First-principles data

double perovskite calcium magnesium tungstate; r²SCAN; bulk modulus: 150 GPa